According to r2SCAN molecular dynamics, the recoil ejection of HfF from the surface of fluorinated monoclinic HfO₂(1̄11) surface with 18.3 F atoms per nm² (outward-normal kick to HfF (3× Hf-O, 4× Hf-F surface bonds, Hf at −1.78 Å relative to the highest atom), 1.31 nm² cell area, 0 K, one trajectory, 13.84 eV recoil, fragment comprising the kicked atoms and ligands that remained bound to them, less any that dissociated) has an out-of-plane kinetic energy of the departing fragment at 15.17 fs of 12.52 eV, an out-of-plane kinetic energy of the departing fragment at 31.23 fs of 10.22 eV, an out-of-plane kinetic energy of the departing fragment at 47.73 fs of 8.22 eV, an out-of-plane kinetic energy of the departing fragment at 64.85 fs of 6.20 eV, an out-of-plane kinetic energy of the departing fragment at 85.85 fs of 4.39 eV and an out-of-plane kinetic energy of the departing fragment at 112.85 fs of 3.72 eV.